First-principles data

Calculations on tetragonal K2ZnSnO4 (I-4, #82) with r2SCAN yield a V/N of 16.5 Å³ per atom.
With r2SCAN, we obtain for GdS (Fm-3m) a V/N of 21.8 Å³ per atom.
With r2SCAN, we obtain for tetragonal ScZrZn2 (P4/mmm, #123) a bulk elastic modulus of 96 GPa.
With r2SCAN, we obtain for Zr4RhAl (I422) a Fermi-level DOS projected onto Zr 4d orbitals (per eV per Zr atom) of 0.90, a Fermi-level DOS projected onto Rh 4d orbitals (per eV per Rh atom) of 0.32 and a Fermi-level DOS projected onto Al 3p orbitals (per eV per Al atom) of 0.29.
With r2SCAN+rVV10, we obtain for monoclinic Sr2P3 (P21/c, #14) a bulk elastic modulus of 47 GPa.
With r2SCAN, we obtain for Pt8Sn (I4/mmm) a V/N of 15.7 Å³ per atom.
With r2SCAN, we obtain for Sc3Se4 (Cmmm) a hyperbolic spectral bandwidth Δ(ħω) of 0.03 eV and a mean imaginary part of the interband dielectric function from 800 to 2500 nm of 0.61.
Calculations on monoclinic Au3SnSb (P21/m, #11) with r2SCAN+rVV10 yield a reflectance trough wavelength of 500 nm and a minimum reflectance of the dip of 52 %.
With r2SCAN, we obtain for tetragonal TaRu5Ga4 (P4/mmm, #123) a DOS at E_F of 0.55 per eV per atom.
Calculations on rhombohedral Ca3Rh7Ga2 (R-3m, #166) with r2SCAN yield a bare conduction-electron plasma energy E_p of 2.71 eV, a lowest unscreened intraband plasma energy over electric-field directions of 1.90 eV, a position of the lowest plasmon resonance of 10.35 eV, a localised surface plasmon Q factor (−ε_1/ε_2) for 633 nm light of 0.62, a solar absorptance of an opaque sample of 33 % and a VLT (10 nm film) of 21 %.
With r2SCAN+rVV10 shifted to the HSE06 gap, we obtain for rhombohedral Rb3Ho3HfS8 (R-3m, #166) (remark: 4f levels left out) an optical absorption edge at 1 μm⁻¹ (direct transitions only) of 3.34 eV, a theoretical absorption onset relative to the band gap of 0.50 eV, an optical absorption edge at 10 μm⁻¹ (direct transitions only) of 3.78 eV, an α_direct at λ = 589 nm of 0.00 per μm and an ideal solar cell efficiency for a 0.5 μm thick absorber with direct absorption only of 2.2 %.
Calculations on orthorhombic Sc5MgAu6 (Immm, #71) with r2SCAN yield a Fermi-level DOS projected onto Sc 3d orbitals (per eV per Sc atom) of 0.75 and a Fermi-level DOS projected onto Au 5d orbitals (per eV per Au atom) of 0.084.
Calculations on CsCdScF6 (Imma) with HSE06 yield a theoretical smallest direct band-gap energy E_g,dir of 6.71 eV and a theoretical band gap with SOC of 6.62 eV.
With r2SCAN shifted to the HSE06 gap, we obtain for monoclinic LiTlTc2O8 (C2/m, #12) an optical absorption edge at 1 μm⁻¹ (direct transitions only) of 4.03 eV, a theoretical absorption onset relative to the band gap of 0.26 eV, an optical absorption edge at 10 μm⁻¹ (direct transitions only) of 4.20 eV, an α_direct at λ = 589 nm of 0.00 per μm and an ideal solar cell efficiency for a 0.5 μm thick absorber with direct absorption only of 0.0 %.
Calculations on tetragonal HoCo2Si2 (I4/mmm, #139) with r2SCAN yield a DOS at E_F of 0.42 per eV per atom.
With HSE06, we obtain for tetragonal TlScSe4 (P4/nbm, #125) a theoretical smallest direct band-gap energy E_g,dir of 2.00 eV, a theoretical band gap with SOC of 0.74 eV and a theoretical smallest same-k valence-to-conduction gap with SOC of 1.77 eV.
With r2SCAN+rVV10, we obtain for orthorhombic RbKPdS2 (Imm2, #44) a m*_h,a of 0.71 m₀, an effective mass of holes in the b direction of 2.2 m₀ and a m_h* along c of 27 m₀.
Calculations on MgNiRuP2 (I-4m2) with r2SCAN yield a product of resistivity and electron mean free path along the least favourable axis of 31.6 ×10⁻¹⁶ Ω m².
Calculations on monoclinic C12H12B2N4 (P21/c, #14) with r2SCAN+rVV10 shifted to the HSE06 gap yield a static refractive index n(0) of 1.89, a clamped-ion dielectric permittivity ε(∞) of 3.59, an index of refraction n for 589 nm light of 1.98, a long-wavelength Δn of 0.533, a birefringence Δn at 589 nm of 0.649 and a constringence of 14.
Calculations on rhombohedral KAgB2Cl8 (R-3, #148) with r2SCAN yield an in-plane (ab) hole effective mass of 2.9 m₀ and a m_h* along c of 47 m₀.
With r2SCAN+rVV10, we obtain for orthorhombic C2H3N (Cmc21, #36) a G of 7.7 GPa, an E of 19.2 GPa, a Poisson's coefficient ν of 0.24, a crystallographic density D_x of 1.21 g/cm3, a B of 12.4 GPa and a universal elastic anisotropy (A_U) of 0.73.
With r2SCAN+rVV10, we obtain for orthorhombic BaGdAgSe2S (Cmcm, #63) an average net Bader charge per Ag atom of 0.18 e, an average net Bader charge per Ba atom of 1.47 e, an average net Bader charge per Gd atom of 1.87 e, an average net Bader charge per Se atom of -1.17 e and an average net Bader charge per S atom of -1.18 e.
With r2SCAN, we obtain for orthorhombic Sr3AlGe2 (Pnma, #62) a 3p orbital population per Al atom (occupied states) of 2.4, an occupied Al 3p band centre relative to E_F of -2.89 eV, a 4s orbital population per Ge atom (occupied states) of 1.6, an occupied Ge 4s band centre relative to E_F of -8.01 eV, a 4p orbital population per Ge atom (occupied states) of 3.9 and an occupied Ge 4p band centre relative to E_F of -1.67 eV.
Calculations on orthorhombic RbAg2VS4 (Ama2, #40) with r2SCAN+rVV10 yield a m_e* along c of 3.2 m₀, an effective electron mass in the a direction of 6.0 m₀ and an electron mass parallel to the b-axis of 8.2 m₀.